Formula  Case  Method  Remark  Result
scission of surface-bound CHCHCH into surface-bound C2H2 and CH on the Al/Co termination of CoAl(110)  -  harmonic transition-state theory on r2SCAN+rVV10//rev-vdW-DF2  the same calculation in rev-vdW-DF2 missed its lab check on barriers; the slab's lower magnetic state isn't used  log10 of the forward rate constant in s⁻¹ (200 °C) 10.0; log10 of the forward rate constant in s⁻¹ (300 °C) 10.6; log10 of the forward rate constant in s⁻¹ (400 °C) 11.0; log10 of the backward rate constant in s⁻¹ (300 °C, per site at unit coverages) 1.1
amorphous In-Ga-Zn oxide (In:Ga:Zn = 1:1:4)  Zn atom (bonded to 4 O; 2.33 Å from the defect) at interstitial H (charge -1; as a hydroxyl; nearest metals Zn at 2.2 Å, Zn at 2.3 Å, In at 2.5 Å, Zn at 2.7 Å and Zn at 2.9 Å)  DFT-r2SCAN  such values missed their lab check; a learned potential made the glass; metals trap two of the electrons, and in HSE06 such forms are almost never as stable as charge +1; includes a lasting rearrangement of the glass  quadrupole coupling C_Q of ⁶⁷Zn 25.1 MHz; field-gradient asymmetry η 0.53